When interstitial O at the Σ7 (321)[-111] symmetric tilt grain boundary in bcc W (one O atom per 0.38 nm² of boundary, pulled along its normal at 0 K with the lateral lattice held, 60-site bicrystal 5.5 Å across at its narrowest with boundaries 13 Å apart) is calculated with DFT-r2SCAN, the mean lateral stress (at the highest normal stress, tension positive) is 14.7 GPa and the shear stress on the boundary plane (at the highest normal stress) is 0.0 GPa.
When the Σ9 (114)[1-10] symmetric tilt grain boundary in bcc Mo (pulled along its normal at 0 K with the lateral lattice held, 36-site bicrystal 4.5 Å across at its narrowest with boundaries 14 Å apart, 450 eV cutoff) is calculated with DFT-r2SCAN, the mean lateral stress (at the highest normal stress, tension positive) is 14.5 GPa and the shear stress on the boundary plane (at the highest normal stress) is 0.0 GPa.